First-principles data

With r2SCAN, we obtain for the (0001) facet of Mg4IrCu2 in R-3m, No. 166 (t_film = 14.1 Å) a theoretical VBM–CBM gap of 0.0 eV.
Calculations on Rh2Ag3AuZn6 in I4mm with HSE03 yield a theoretical VBM–CBM gap of 0.0 eV.
With HSE06, we obtain for V5Ge in Cmmm a theoretical VBM–CBM gap of 0.0 eV.
With HSE06, we obtain for RbLiBr2 in Immm a theoretical VBM–CBM gap of 5.4 eV.
Calculations on CaPtH4 in Immm with r2SCAN+rVV10+SOC yield a theoretical VBM–CBM gap of 1.1 eV.
With PBEsol, we obtain for the (010) surface of Cs2SnHg2Te4 in C2/m (9.4 Å film) a theoretical VBM–CBM gap of 0.7 eV.
With HSE06, we obtain for BeZn3SeTe3 in Cm a theoretical VBM–CBM gap of 2.0 eV.
With HSE06, we obtain for TaZn3 in P6_3/mmc, No. 194 a theoretical VBM–CBM gap of 0.0 eV.
With r2SCAN, we obtain for Sn3Ge2Si in Cm, No. 8 (remark: doubtful: the gap is so narrow that the bands may be crossed or inverted) a theoretical VBM–CBM gap of 0.1 eV.
With HSEsol, we obtain for MnFe3Co in Imm2, No. 44 a theoretical VBM–CBM gap of 0.0 eV.
With PBEsol+DMFT, we obtain for the (110) facet of CoCuAl2 in Fm-3m, No. 225 (t_film = 10.2 Å) a theoretical VBM–CBM gap of 0.0 eV.
With HSE06, we obtain for the (10-10) surface of LaAg3Sb2 in P-3m1 (8.0 Å film) a theoretical VBM–CBM gap of 0.0 eV.